First-principles data

PBE0-D3(BJ) predicts that the gas-phase reaction TaF4I → TaF4 + I has a reactant Ta-I distance to the leaving group of 2.630 Å, a total Wiberg-Mayer bond order to the dissociating ligand of 1.16, a compliance-based force constant of the bond that breaks of 179 N/m, a QTAIM charge of the leaving ligand in the reactant of -0.39 e and an electronic bond dissociation energy without fragment relaxation of 354 kJ/mol.